Simulation summary

HSE06 run on HfSiO4 (I41/amd), Na on Si's site finished: nearest-neighbor Na-O distance (charge state 0) = 1.96 angstrom, Na dopant offset from the lattice site at q = 0 = 1.44 angstrom, nearest-neighbor Na-O distance (charge state -3) = 1.94 angstrom, Na dopant offset from the lattice site at q = -3 = 0.01 angstrom